ZrNiGa$_{2}$ in Cmcm by r2SCAN => color coordinate L* 76, CIELAB a* (+ red, − green) -1, b* 3, C* (CIELAB color) 3
Ba$_{3}$Ir$_{4}$Zn$_{4}$ in I-43m by r2SCAN => color coordinate L* 80, CIELAB a* (+ red, − green) 0.00, b* 11, C* (CIELAB color) 11
Ca$_{2}$AuGa$_{3}$ in Fmmm by r2SCAN => color coordinate L* 84, CIELAB a* (+ red, − green) -5, b* 16, C* (CIELAB color) 17
Sr$_{2}$Pt$_{4}$Zn$_{3}$Ge in P-4m2 by r2SCAN => color coordinate L* 81, CIELAB a* (+ red, − green) -2, b* 7, C* (CIELAB color) 8
CaAgAuAl2 in Imm2 by r2SCAN => color coordinate L* 85, CIELAB a* (+ red, − green) 1, b* 9, C* (CIELAB color) 9
LaPd$_{2}$Au$_{3}$ in Imm2 by r2SCAN => color coordinate L* 80, CIELAB a* (+ red, − green) 0.00, b* 2, C* (CIELAB color) 2
Ba$_{2}$Pt$_{4}$Ge$_{3}$Sb in P-4m2 by r2SCAN => color coordinate L* 80, CIELAB a* (+ red, − green) -4, b* 14, C* (CIELAB color) 15
ZrTa$_{2}$Ga$_{2}$ in P4/mbm by r2SCAN => color coordinate L* 73, CIELAB a* (+ red, − green) 0.00, b* 0.00, C* (CIELAB color) 0.00
Y$_{6}$Bi$_{2}$TeSe$_{3}$ in C2/m by r2SCAN+rVV10 => color coordinate L* 60, CIELAB a* (+ red, − green) 4, b* -4, C* (CIELAB color) 6
ScPd$_{7}$Si$_{2}$ in I4/mmm by r2SCAN => color coordinate L* 80, CIELAB a* (+ red, − green) -1, b* -1, C* (CIELAB color) 1
LaAuAl4Ge2 in R-3m by r2SCAN => color coordinate L* 76, CIELAB a* (+ red, − green) -3, b* 2, C* (CIELAB color) 4
HfTi$_{2}$As$_{2}$ in P4/mbm by r2SCAN => color coordinate L* 76, CIELAB a* (+ red, − green) 3, b* 6, C* (CIELAB color) 6
CaMg$_{2}$In$_{4}$ in I4/mmm by r2SCAN => color coordinate L* 87, CIELAB a* (+ red, − green) 0.00, b* -1, C* (CIELAB color) 1
Y5Ir4Cu in P4/mmm by r2SCAN => color coordinate L* 77, CIELAB a* (+ red, − green) 8, b* 20, C* (CIELAB color) 22
Sc$_{6}$Ni$_{2}$Si in Immm by r2SCAN => color coordinate L* 77, CIELAB a* (+ red, − green) -1, b* 3, C* (CIELAB color) 4
Cu$_{7}$Ag in C2/m by r2SCAN => color coordinate L* 85, CIELAB a* (+ red, − green) 1, b* 9, C* (CIELAB color) 9
PuSb in Fm-3m by r2SCAN+rVV10 => color coordinate L* 67, CIELAB a* (+ red, − green) 2, b* 6, C* (CIELAB color) 6
Sr$_{2}$Pt$_{4}$AgGa$_{3}$ in P-4m2 by r2SCAN => color coordinate L* 80, CIELAB a* (+ red, − green) 0.00, b* 7, C* (CIELAB color) 7
La$_{2}$RhIrAs$_{2}$O$_{2}$ in P-4m2 by r2SCAN => color coordinate L* 67, CIELAB a* (+ red, − green) -7, b* 0.00, C* (CIELAB color) 7
LaIrAl11 in C2/m by r2SCAN => color coordinate L* 88, CIELAB a* (+ red, − green) 0.00, b* 3, C* (CIELAB color) 3
CrFe$_{5}$ in Cmmm by r2SCAN => color coordinate L* 81, CIELAB a* (+ red, − green) 0.00, b* 0.00, C* (CIELAB color) 1
WTeSe in C2/m by r2SCAN+rVV10 => color coordinate L* 65, CIELAB a* (+ red, − green) 1, b* -4, C* (CIELAB color) 4
PdCu4Ag in F-43m by r2SCAN => color coordinate L* 84, CIELAB a* (+ red, − green) -5, b* 3, C* (CIELAB color) 6
CaPd$_{2}$InGa in P4/nmm by r2SCAN => color coordinate L* 87, CIELAB a* (+ red, − green) -3, b* 14, C* (CIELAB color) 14
Zr2Rh3Ir3 in Pmmm by r2SCAN => color coordinate L* 77, CIELAB a* (+ red, − green) 8, b* -2, C* (CIELAB color) 9
SrYPd$_{2}$Al$_{4}$ in Amm2 by r2SCAN => color coordinate L* 77, CIELAB a* (+ red, − green) 0.00, b* -1, C* (CIELAB color) 1
RaLaBr4 in C2/c by r2SCAN+rVV10 => color coordinate L* 45, CIELAB a* (+ red, − green) 8, b* 9, C* (CIELAB color) 12
Ir$_{2}$HfSn in P6$_{3}$/mmc by r2SCAN => color coordinate L* 74, CIELAB a* (+ red, − green) -2, b* -3, C* (CIELAB color) 3
Ca3Rh2 in R-3 by r2SCAN => color coordinate L* 75, CIELAB a* (+ red, − green) 0.00, b* 2, C* (CIELAB color) 2
Mg$_{2}$CuSi$_{2}$ in C2/m by r2SCAN => color coordinate L* 75, CIELAB a* (+ red, − green) 1, b* -9, C* (CIELAB color) 9
ZrPdZnIn in F-43m by r2SCAN => color coordinate L* 73, CIELAB a* (+ red, − green) 1, b* 2, C* (CIELAB color) 2
Sc$_{4}$NiC$_{2}$Bi in P-6m2 by r2SCAN => color coordinate L* 75, CIELAB a* (+ red, − green) -3, b* 3, C* (CIELAB color) 4